formula & system & method & remark & W 4f7/2 core-level binding energy (CLBE, Fermi-level reference, aligned to one measured peak) [eV] & W 4f7/2 chemical shift referenced to the substrate's own W 4f7/2 line [eV] \\
\hline
clean W(110) & surface W atom (bonded to H and 10 W, and to C and Si of the adsorbate; 0.1 Å above the adsorbate-free surface's top heavy atom; one of 2 alike) beside reacted SiMe3Cl (split into C3H9Si (on W) and Cl (on W)), coverage 0.88 per nm² & PBEsol ΔSCF on r2SCAN+rVV10 geometries & its lab check passed, but had no case like this; other products may be lower & 31.33 & -0.06 \\